Calculated properties

| Compound | Space group | System | Method | Remark | Formation energy per atom [eV/atom] | observed |
|---|---|---|---|---|---|---|
| ZrPtS2Se2 | P3m1 | - | rev-vdW-DF2 | - | -1.0 | - |
| Ag4SrP2 (silver strontium phosphide) | R-3m | - | PBEsol | - | -0.3 | - |
| Sr2ZrSnO6 (strontium zirconium tin oxide) | Pmm2 | - | MACE-MPA-0+D3(BJ) (machine-learned potential) | - | -3.0 | - |
| MgZn5Se3Te3 | P3m1 | - | PET-OMat-S (machine-learned potential) | - | -0.7 | - |
| GaAl2BN4 | Aem2 | - | PBE | - | -0.9 | - |
| SrAg2BiP (strontium silver bismuth phosphide) | I4mm | - | r2SCAN | - | -0.4 | - |
| GaAlB2P4 | Pmm2 | - | rVV10 | - | 0.1 | - |
| CaTiO3 | Cmcm | - | SevenNet-l3i5 (machine-learned potential) | - | -3.1 | CaTiO3 (Pnma): formation enthalpy -1660.6 kJ/mol (298 K) |
| NbWC2 (niobium tungsten carbide) | Pmm2 | - | PET-MAD-S 1.6 (machine-learned potential) | - | -0.3 | - |
| glaserite-type K3NaSe2O8 | - | - | r2SCAN | - | -1.5 | - |
| Sn5C4Ge | R3m | - | PBEsol | - | 0.8 | - |
| rock-salt ZrN | Fm-3m | - | PBE | - | -1.8 | formation enthalpy -368.2 kJ/mol, or -1.908 eV/atom (cubic, 298 K) |
| NbAsBr | P3m1 | - | PBE+D3(BJ) | - | -0.4 | - |
| AlB7Sb8 | P-6m2 | - | rev-vdW-DF2 | doubtful: it includes the strain energy of another functional's geometry | 0.9 | - |
| TaIr2NiSi4 (tantalum iridium nickel silicide) | Pm | - | r2SCAN | doubtful: it includes the strain energy of another functional's geometry | -0.3 | - |
| CsPbF3 (cesium lead fluoride) | R3c | - | PET-MAD-S 1.6 (machine-learned potential) | - | -2.7 | - |
| Zr3Ge3N8 | C2 | - | SevenNet-l3i5 (machine-learned potential) | - | -0.7 | - |
| FePtNi2 | Fm-3m | - | MACE-MPA-0 (machine-learned potential) | - | 0.0 | - |
| SnO2 (tin oxide) | P3_221 | - | PBEsol | doubtful: it includes the strain energy of another functional's geometry | -1.4 | SnO2 (tetragonal, P42/mnm): formation enthalpy -580.7 kJ/mol (298 K) |
| Sc3TlN | Pm-3m | - | PBEsol | - | -1.2 | - |
| Sr3Ti2SnO9 | P4/mmm | - | MACE-MPA-0 (machine-learned potential) | - | -3.0 | - |
| Li2IrFeO4 (lithium iridium iron oxide) | R-3m | - | PBE | doubtful: the run may have ended in a false, metastable or unconverged electronic or spin state | -1.2 | - |
| KScPb2Se6 (potassium scandium lead selenide) | Amm2 | - | r2SCAN | - | -0.8 | - |
| Hg2AsCl | R3m | - | MACE-MPA-0 (machine-learned potential) | - | -0.2 | - |
| Cs2RbTaO8 (cesium rubidium tantalum oxide) | I-42m | - | PBE | doubtful: it includes the strain energy of another functional's geometry | -1.4 | - |
| YN (yttrium nitride) | P6_3/mmc | initial structure: P63/mmc | PBE | - | -1.6 | YN (fcc, Fm-3m): formation enthalpy -71.5 kcal/mol (298 K) |
| Zr5Al2C3 | R-3m | - | PBEsol | - | -0.8 | - |
| cubic perovskite SrHfO3 | - | - | LDA | doubtful: it includes the strain energy of another functional's geometry | -3.7 | SrHfO3 (monoclinic): formation enthalpy -1827 kJ/mol |
| Ta4GeAlC2 | P-6m2 | - | SevenNet-l3i5 (machine-learned potential) | - | -0.5 | - |
| Ge2Si | I4/mmm | - | optB88-vdW | - | 0.5 | - |
| Li8TiGeO8 | Amm2 | - | r2SCAN | doubtful: it includes the strain energy of another functional's geometry | -2.3 | - |
| HfZrAlN3 (hafnium zirconium aluminum nitride) | P3m1 | - | PBE | - | -1.5 | - |